{"compound": "tetragonal Sc2Pd8Te", "space_group": "No. 123", "system": "Ta-on-Sc substitution, 1 in 6", "method": "DFT-r2SCAN", "near-Fermi-level density of states (DOS, window half-width ≈ 0.4 eV) [states/eV per atom]": 0.274}
{"compound": "cubic TiVRuSn", "space_group": "No. 216", "system": "(1 1 0) surface, 6.7 Å film", "method": "vdW-DF-cx", "WF [eV]": 4.06}
{"compound": "PdPt6", "space_group": "C2/m", "method": "EAM (force field)", "cell volume per atom [Å³ per atom]": 15.0}
{"compound": "tetragonal Pd3Au", "space_group": "No. 139", "system": "(1 0 0) surface, 7.9 Å film", "method": "DFT-HSE06", "remark": "doubtful: it includes the strain energy of another functional's geometry", "surface energy per unit area [J/m²]": 1.39}
{"compound": "monoclinic In5GaSb6", "space_group": "No. 8", "system": "Bi-on-Sb substitution (site 4 of 6), 1 in 18", "method": "DFT (LDA)", "remark": "doubtful: it includes the strain energy of another functional's geometry", "substitution energy [eV]": 0.33}
{"compound": "Sr2PAt", "space_group": "R-3m", "system": "Si substituting for P, 1 in 7", "method": "DD-r2SCANH", "calculated electronic gap between occupied and empty levels [eV]": 1.451, "M_tot per cell [μ_B]": 1, "highest spin moment of any atom [μ_B]": 0.202}
{"compound": "tetragonal Mg2MnIr5B2", "space_group": "No. 127", "system": "neutral Mn antisite on the Mg site, 40-atom cell", "method": "DFT-PBEsol", "remark": "not the ground state", "average displacement of first-nearest-neighbor atoms away from the defect site [angstrom]": -0.019, "maximum host-atom displacement Δr_max [angstrom]": 0.034}
{"compound": "rhombohedral PbAt2", "space_group": "No. 166", "method": "DFT (LDA)", "m_h* (harmonic average over directions) [m0]": 0.562}
{"compound": "ZnPS3", "system": "neutral vacant P site in a sheet, 30-atom cell", "method": "HISS", "remark": "doubtful", "valence band maximum below the vacuum level [eV]": 6.20}
{"compound": "trigonal Sn2Ge9Si", "space_group": "No. 156", "system": "Al-on-Sn substitution (site 1 of 2), 1 in 8", "method": "DFT-r2SCAN", "remark": "doubtful", "substitution energy [eV]": -0.29}
{"compound": "In4Ga4SSe7", "space_group": "P1", "method": "GW (G₀W₀@r2SCAN)", "calculated largest eigenvalue gap in the neighborhood of the Fermi level [eV]": 1.641, "calculated electronic gap between occupied and empty levels [eV]": 1.641}
{"compound": "Zr4AlIn", "space_group": "Amm2", "method": "AM05", "remark": "doubtful: it includes the strain energy of another functional's geometry", "excess enthalpy over a mechanical mixture of P63/mmc Zr2In and P63/mmc Zr2Al [meV/atom]": 9.308}